Compound & Space group & Case & Method & Remark & Result \\
\hline
Ta6VCrMn8 & I4/mmm & - & HSE12 & - & atomic volume 13.4 A^3/atom \\
TiRuFeAl & F-43m & - & PET-OMat-S (machine-learned potential) & without LO-TO splitting & highest-frequency Γ mode without LO–TO splitting 330 cm⁻¹ \\
V3IrN & Pm-3m & - & PBEsol+DMFT & - & largest long-lived d-shell local moment in the paramagnetic state 0.242 μB; maximum instantaneous local moment of a d shell 1.835 μB; quasi-particle mass in units of the bare band mass 1.318 \\
BiCrCl6 & C2 & on the lattice of BiCrBr6 & LDA & - & electron effective mass m* 2.64 mₑ \\
Mg8SeTe7 & Pmm2 & - & MACE-MPA-0 (machine-learned potential) & - & min. optical phonon freq. at Γ (imag. as negative) 34.69 cm⁻¹ \\
BeAg2F4 & I-42m & - & HSEsol & - & calculated smallest valence-to-conduction band gap at the same k-point 3.180 eV; median of the energy distribution of optical transitions 11.93 eV \\
ZrTiFe2Ir2Ga2 & I222 & - & r2SCAN & - & formation energy -0.47 eV per atom \\
NiGeO3 & R32 & - & PBEsol & - & formation energy -1.27 eV per atom \\